Calculated properties

metathesis reaction WH$_{2}$Br$_{3}$ + BH$_{3}$ → WH$_{3}$Br$_{2}$ + BH$_{2}$Br in the gas phase
functional: collision-limit rate theory on CCSD(T)//ωB97X-D3(BJ)
remark: not checked against measurements; no saddle was found, and the real rate may be far lower; strong spin-orbit coupling is left out
log10 of an upper bound on the rate constant in cm³ molecule⁻¹ s⁻¹ (100 °C, high-pressure limit): -13.0
log10 of an upper bound on the rate constant in cm³ molecule⁻¹ s⁻¹ (200 °C, high-pressure limit): -12.0
log10 of an upper bound on the rate constant in cm³ molecule⁻¹ s⁻¹ (300 °C, high-pressure limit): -11.3
log10 of an upper bound on the rate constant in cm³ molecule⁻¹ s⁻¹ (400 °C, high-pressure limit): -10.9

amorphous In-Ga-Zn-O (In:Ga:Zn = 4:1:1), In atom (bonded to 5 O at 2.04 to 2.54 Å), undefected host, quenched structure no. 7
functional: r2SCAN meta-GGA
remark: such values missed their lab check, which had only other elements; a learned potential made the glass
quadrupole coupling C_Q of ¹¹⁵In: 171 MHz
field-gradient asymmetry η: 0.66

clean Pt(111), surface Pt atom (bonded to 9 Pt, and to Mo of the adsorbate; 0.1 Å above the adsorbate-free surface's top heavy atom) beside the adsorbed product of the step MoOCl4 → MoOCl3* + Cl*, θ = 0.94 nm⁻²
functional: RPBE ΔSCF on r2SCAN+rVV10 geometries
remark: its lab check passed, but had no case like this; the program warned about the relaxation's electronic state; the product may have lower forms
core-level Pt 4f7/2 binding energy (from the Fermi level, calibrated to one measured line): 71.45 eV
core-level Pt 4f7/2 binding-energy shift (relative to the substrate's own line): 0.39 eV

decomposition of *Ir(CH$_{2}$CHCH$_{2}$)(CO)$_{3}$ to *Ir(CH$_{2}$CHCH$_{2}$)(CO)$_{2}$ and *CO on CH$_{2}$CHCH$_{2}$-modified Ir(111) (CH$_{2}$CHCH$_{2}$ coverage 3.1 nm⁻²), in-plane cell area 1.61 nm²
functional: harmonic transition-state theory on r2SCAN+rVV10//rev-vdW-DF2
remark: the same calculation in rev-vdW-DF2 missed its lab check on clean surfaces' barriers; may be too fast, as any rise to the separated fragments isn't counted
log10 of the reaction probability per collision from the gas (300 °C, if the layer doesn't block it): 0.0

clean Cu$_{2}$O(111) surface, C atom (in C11H19O2; bonded to H and 2 C) of reacted 2,2,6,6-tetramethyl-3,5-heptanedione (enol) (split into C11H19O2 (on Cu) and H (on O)), θ = 0.81 nm⁻²
functional: r2SCAN+rVV10
remark: another termination may be more stable; the surface is metastable, as it has a lower form; includes a rearrangement of the slab; other products may be lower
bond length C-H: 1.08 Å
shortest bond length C-C: 1.40 Å
longest bond length C-C: 1.41 Å
height above the adsorbate-free surface's top heavy atom: 2.8 Å

hexagonal WC (tungsten monocarbide) (space group P-6m2), isotypic with WC, isotropic tensile stress state
functional: r2SCAN meta-GGA
remark: past the first instability in r2SCAN
strain energy (at 12% mean linear strain): 1164.6 meV/atom
strain energy (at 14% mean linear strain): 1491.7 meV/atom
strain energy (at 16% mean linear strain): 1834.5 meV/atom
strain energy (at 18% mean linear strain): 2187.4 meV/atom
strain energy (at 20% mean linear strain): 2545.4 meV/atom

aqueous cleavage of the Sn-O bond of Sn(OH)3-OIn(OH)2(H2O) (a cluster model of an oxide of In, Ga, Zn or Sn, such as IGZO or ITO) by F⁻, 3 additional explicit waters, etchant concentration 1 mol/L, via initial coordination of the entering group to the metal
functional: PBE0-D3(BJ)/SMD//B3LYP-D4
remark: this method missed its lab check; includes the metal's uptake of water; the metal may hold too few waters; forms with a further bridge, which can be much lower, were left out
Gibbs energy of the reactant complex relative to the separated reactants (25 °C): -67.7 kJ/mol
Gibbs energy of the first transition state relative to the separated reactants (Sn-F forms, 25 °C): -25.2 kJ/mol
Gibbs energy of the intermediate relative to the separated reactants (with the bond whole and a new group other than water on the metal, 25 °C): -81.4 kJ/mol
Gibbs energy of the product complex relative to the separated reactants (25 °C): -60.5 kJ/mol

nitrogen-vacancy–oxygen complex near the interface of HfO$_{2}$-capped GaN(0001), 1.5 Å deep in GaN, interface 1, Ga-face (0001) GaN/HfO$_{2}$
functional: HISS
remark: one site in one model; its depth differs with its charge; the same calculation in HSE06 missed its lab check
transition level above valence band of GaN (+1/-1): 3.59 eV

clean Co(0001), surface Co atom (bonded to 9 Co, and to 2 C and Ru of the adsorbate; 0.1 Å above the adsorbate-free surface's top heavy atom) beside intact adsorbed (benzene)(1,3-cyclohexadiene)ruthenium, θ = 1.19 nm⁻²
functional: r2SCAN+rVV10
remark: partly dissociated, with a bond stretched by over 18%
shortest bond length Co-Co: 2.47 Å
longest bond length Co-Co: 2.49 Å
bond length Co-C (to the adsorbate): 2.03 Å
bond length Co-Ru (to the adsorbate): 2.88 Å

fluorinated monoclinic HfO$_{2}$(001) surface with 7.6 bridging F atoms per nm², N atom (bonded to 2 C and Si) of intact adsorbed SiMe2(NMe2)2, θ = 0.95 nm⁻²
functional: HSE06 ΔSCF on r2SCAN+rVV10 geometries
remark: its lab check passed, but had no case like this; one of several forms of this termination; the surface is metastable, as it has a lower form
core-level N 1s binding energy (from the vacuum level of the adsorbate-free surface, calibrated to one measured line): 404.16 eV

NbB2 (space group P6/mmm), Os migration by the vacancy mechanism, on Nb's site, paired with a vacancy of Nb
functional: r2SCAN meta-GGA
remark: not checked against measurements; the ideal crystal is unstable in this method
solute-vacancy binding energy (positive if they attract): 0.02 eV

reaction Ru(chd)(CO)3* → Ru(chd)(CO)2* + CO* on Al-terminated RuAl(100) precovered with 22.3 Ru per nm², 1.61 nm² cell, chd: 1,3-cyclohexadiene
functional: optB88-vdW//rev-vdW-DF2
remark: the same calculation in rev-vdW-DF2 missed its lab check on clean surfaces' barriers; the surface itself rearranges; the layer rearranges into a higher form than its reference, and a lower one may exist; an adsorbate's ring lies on the surface, and has nearly left its metal; it may split as it lands; the barrier may be too high, as the path starts above the reactants' lowest state; the search may have missed a lower arrangement of the layer
activation barrier from the adsorbed reactant: 0.40 eV